First-principles data

crystal	space group	case	method	(0001) out-of-plane strain [%]
SiGe$_3$	P3m1	biaxially strained by +1.5% in the (0001) plane	DFT-LDA	-0.523
MnZnOTe	P3m1	-1% biaxial strain in the (0001) plane	DFT (PBE)	0.902
WC-type NbN	P-6m2	biaxially strained by +2.25% in the (0001) plane	DFT (PBEsol)	-0.764
LiFe6Ga4	R-3m	-4.5% biaxial strain in the (0001) plane	DFT (PBEsol)	1.997
AlB2-type LuSi$_2$	-	biaxially strained by +0.5% in the (0001) plane	DFT (PBE)	-0.437
Sn$_2$RbKO$_3$	R-3m	biaxially strained by +1.6% in the (0001) plane	DFT-LDA	-0.394
InGa3AlP5	R3m	+0.75% biaxial strain in the (0001) plane	r2SCAN meta-GGA	-0.345
GaAlO3	R3m	+2% biaxial strain in the (0001) plane	DFT (PBEsol)	-1.198